Simulation summary

We ran r²SCAN on a Hf<sub>Ga</sub> center in zinc blende GaAs (No. 216) (neutral charge state with 1 unpaired electron) and found that its distance from Hf to As (the 4 nearest As) is 2.57 Å. We ran HSE06 ΔSCF on r2SCAN+rVV10 geometries on a C atom (bonded to 2 H, C and S) of intact adsorbed EtSH on bare GaN(10-10) surface (surface coverage 1.01 nm⁻²) (remark: not checked against measurements; at best metastable, as a reacted form is lower) and found that its core-level C 1s binding-energy shift (relative to C bonded to 2 H, C and S in gaseous EtSH) is -0.39 eV.